First-principles data

[DFT (r2SCAN)] Cu1 S7 Si1 Tb3 in No. 173, T = 300 K: cutoff frequency for 50% of the phonon heat transport in 100 nm grains = 45 cm^-1, cutoff frequency for 90% of the phonon heat transport in 100 nm grains = 116 cm^-1
[r²SCAN + spin-orbit coupling] Ba2MgAsP in Cmc21 (remark: The undoped crystal's own electrons and holes change the coefficient by 10 μV/K or more up to 10¹⁸ per cm³ at 900 K, and the second set's often at heavier doping and lower temperature too. Those values hang on the gap, and on giving electrons and holes the same relaxation time. r2SCAN usually makes a gap too narrow. HSE06 gives these bands a gap of 1.37 eV): intrinsic Seebeck coefficient at 600 K = -303 μV/K, intrinsic Seebeck coefficient at 900 K = -269 μV/K